Formula & Symmetry & System & Functional & Remark & Result & measured \\
\hline
fcc argon & #225 & - & HSE06+D3 & - & calculated E_g^dir 10.20 eV; energy relative to hcp 0.17 meV atom⁻¹ & band gap = 14.16 eV (solid) \\
tetragonal MgZr₂Mo & #123 & - & r2SCAN & - & length of lattice vector a 3.440 angstrom; length of lattice vector c 6.971 angstrom; density 6.093 g cm⁻³; mean nearest-neighbour distance 2.934 angstrom & - \\
cubic Ni₈N & #225 & +1.5% uniaxial strain along [001], other dimensions held & LAK & - & magnetic moment per atom 0.6 μ_B/atom & - \\
cubic Li₂PbSi & #216 & - & rSCAN & - & electronic density of states near the Fermi level (within about 0.2 eV) 0.317 states/eV per atom; mean carrier speed at the Fermi energy 6.221 10⁵ m/s & - \\
hexagonal BaRh₃Zn₂ & #191 & -3.6% biaxial strain in the (0001) plane, other dimensions held & PBEsol & doubtful: the average over energy may be far from the value at the Fermi level itself, and can even change the other way & electronic density of states near the Fermi level (within about 0.2 eV) 1.053 states/eV per atom & - \\
Ge4SO7 & R3 & - & BEEF-vdW & - & calculated E_g^dir 0.646 eV & - \\
monoclinic Y₂FeCoGe₄ & #5 & C2 order & r2SCAN & - & electronic density of states near the Fermi level (within about 0.4 eV) 0.680 states/eV per atom & - \\
In2PbCl2Br2 & C2/m & +2.4% biaxial strain in the (001) plane & DD-r2SCANH & - & calculated band-gap energy 2.8 eV & - \\